First-principles data

AlHCl2 adsorbed on Al/Cu-terminated θ-CuAl2 (101) slab by rev-vdW-DF2 → shortest interfacial Al–Cu bond, adsorbate Al to surface Cu 2.39 Å, shortest bond between an Al atom of the adsorbate and an Al atom of the surface 2.77 Å, shortest interfacial Cl–Al bond, adsorbate Cl to surface Al 2.47 Å, shortest interfacial H–Al bond, adsorbate H to surface Al 1.76 Å, max. Al-Cl bond length (adsorbate) 2.29 Å, Al-H bond length of the adsorbed species 1.74 Å
Al(N(CH3)2)2(iPr-amd) adsorbed on Al/Cu-terminated η2-CuAl(001) (axes b < c < a), iPr-amd: N,N'-diisopropylacetamidinate by rev-vdW-DF2 → shortest interfacial Al–Cu bond, adsorbate Al to surface Cu 2.63 Å, shortest bond between an Al atom of the adsorbate and an Al atom of the surface 3.03 Å, shortest interfacial N–Al bond, adsorbate N to surface Al 2.01 Å, Al-C bond length of the adsorbed species 2.44 Å, d_max(C-C) within the adsorbate 1.54 Å, max. Al-N bond length (adsorbate) 2.09 Å